Formula & Space group & Case & Theory & Relative volume change [%] \\
\hline
Al$_3$Co$_2$ & I4/mmm & pressurized to 3 GPa & DFT (PBEsol) & -1.805 \\
Sn$_4$Rh & P3$_1$21 & pressurized to 1 GPa & r2SCAN meta-GGA & -1.200 \\
PbGe14Si & P3m1 & at 1 GPa & r2SCAN meta-GGA & -1.424 \\
P & R$\bar{3}$m & pressurized to 2 GPa & HSE06+D3 & -21.12 \\